Computed values

PET-OMAD-S+D3(BJ) (machine-learned potential) gives orthorhombic ZnHgCdS3 [Imm2] a volume of 22 Å³ per atom. PET-OMAD-S (machine-learned potential) gives orthorhombic Sn3SiGe2 [Imm2] a shear modulus (Hill average) of 21.51 GPa, a Young's modulus (Hill average) of 56.72 GPa, a highest zone-centre vibration of the computed cell of 331.5 cm⁻¹, an energy of mixing from SnGe and SnSi in the I-4m2 structure of 6.198 meV/atom, a Poisson's ratio (Hill average) of 0.318 and a Vickers hardness (empirical estimate) of 3.248 GPa.